Calculated properties

ScSb$_3$SeTe$_5$ (R3m) / vdW-DF2 / cell volume per atom: 35.5 Å³/atom
TiWCr2 (Fm-3m) / DFT-LDA / cell volume per atom: 13.0 Å³/atom